Compound, Space group, System, Theory, Result, measured
MnOF, P41212, element: Mn, PBEsol+U+V, average linear-response Hubbard U 7.50 eV; average intersite interaction V with the ligands from linear-response theory 1.29 eV; d-orbital contribution to the valence band maximum from PBEsol+U+V 8 %, -
CaGeO3, C2/c, -, r²SCAN, formation energy per atom -2.52 eV atom⁻¹, "CaGeO3 (triclinic, P-1): formation enthalpy = -1285.3 kJ/mol (298 K)"
Y(OH)F2·H2O, Pbcm, -, r2SCAN+rVV10, volumetric mass density 3.49 g cm⁻³; energy relative to the most stable decomposition products 34 meV atom⁻¹; cohesive energy 4.87 eV atom⁻¹, -
TaRe, Pm-3m, -, r²SCAN, net spin moment 0.00 μB per atom, -